DFT results

Formula, Symmetry, Case, Functional, Remark, Result
Ga dangling bond with three N back-bonds plus an added F atom near the interface between SiO2 and GaN(1-100), -, "d_int = 0.7 Å (in GaN, from interface #2)", DFT (r2SCAN), "one site in one model; the site was built around H, so may be tight; a lower structure may be missing; not checked against measurements", "passivation reaction energy (negative if exothermic) exchanging atoms with F2 molecules (Fermi level at mid-gap of GaN) -3.41 eV; passivation reaction energy (negative if exothermic) from HF, releasing 1/2 H2 (Fermi level at mid-gap of GaN) -0.59 eV"
reaction Rh(C2H4)2(acac)* → Rh(C2H4)(acac)* + C2H4* on Rh(211) precovered with 7.9 O per nm², -, "1.78 nm² cell, acac: acetylacetonate", harmonic transition-state theory on optB88-vdW//rev-vdW-DF2, "the same calculation in rev-vdW-DF2 missed its lab check on clean surfaces' barriers; the surface itself rearranges; DFT didn't follow the whole path; may be too fast, as any rise to the separated fragments isn't counted", log10 of the forward rate constant in s⁻¹ (200 °C) 0.5; log10 of the forward rate constant in s⁻¹ (300 °C) 2.6; log10 of the forward rate constant in s⁻¹ (400 °C) 4.2
amorphous ternary oxide containing indium and gallium in a mole ratio of 2 to 1, -, "O atom (bonded to 3 In; 2.76 Å from the defect) (the higher in shift of 2 such) at an O vacancy holding one H (charge +1; as H on metal; the missing O was bonded to 2 In and 1 Ga; nearest metals Ga at 1.9 Å, In at 2.1 Å, In at 2.2 Å, In at 3.4 Å and In at 3.6 Å)", DFT (r2SCAN), "not checked against measurements; a learned potential made the glass; without the cell's charged background, about 0.2 eV higher per unit of positive charge; with the core hole its sign may differ", initial-state O 1s binding-energy shift (relative to its element's mean in the defect-free film) -0.03 eV; initial-state O 1s binding-energy shift (relative to the same atom without the defect) 0.21 eV
amorphous InGaZnO4 with 6.9 OH per nm², -, "C atom (in C8H18N2W; bonded to 3 H and C; one of 6 alike) of the adsorbed product of the step O-H* + O-W(NtBu)2(NMe2)* → (O)2W(NtBu)2* + HNMe2 (earlier: W(NtBu)2(NMe2)2 binds at O-H and loses NMe2 as HNMe2), coverage 0.86 per nm²", r²SCAN on r²SCAN+rVV10 geometries, "one small patch, and a learned potential made the glass; the surface is metastable, as it has a lower form; the product may have lower forms", "Bader charge of C (ground state) -0.07 e; Bader charge of C (with the core hole, counting its charge) -1.09 e; adsorbate's gain of Bader electrons with the core hole (which overstates the charge transfer) 0.18; range of the initial-state C 1s shifts over the like atoms (highest less lowest) 0.26 eV"
interstitial B at the coincidence interface of Al-terminated θ-CuAl2(001) with N-terminated WC-type TaN(0001), -, "one solute atom per 1.08 nm², matched at 3:15 surface cells, rotated by 15°, TaN strained by 0.1% and -3.7%", RPBE, "the same calculation in r2SCAN missed its lab check; an idealized interface, with no sites tried inside the TaN; may depend strongly on the coverage; the conductor would break within itself first; the fracture surfaces are metastable", Rice-Wang change in the work of separation per solute atom (negative if embrittling) (solute on the CuAl2 fracture surface) -0.19 eV
Al3Sc, Pm-3m, Zr at the Sc position, DFT (r2SCAN), -, Bader charge of Zr 0.84 e; magnetic moment of Zr 0 μB; shortest Zr-Al distance 2.90 Å
Al(CH3CH(CH2)CH3)3 adsorbed on Al/Cu-terminated θ-CuAl2(101), -, -, rev-vdW-DF2, "this method missed its lab check on binding energies; some starts fell apart, so it may be short-lived", harmonic free energy of adsorption at 10 Pa (200 °C) 0.24 eV; harmonic free energy of adsorption at 10 Pa (300 °C) 0.52 eV; harmonic free energy of adsorption at 10 Pa (400 °C) 0.80 eV
HfO2, Pca21, "C at the O position, at the O site with 4 Hf neighbors (average distance 2.18 Å), spin moment 0 μB in the +2 charge state and 1 μB in the +1 charge state, with the +2 charge state in a metastable structure", r²SCAN + one-dimensional multiphonon theory with HSE06 coupling, "other routes probably dominate; depends on where the coupling is taken; such values missed their lab check badly, and real capture can be far faster", direct multiphonon capture cross-section at 300 K (electron capture at charge +2) 2.2e-20 cm²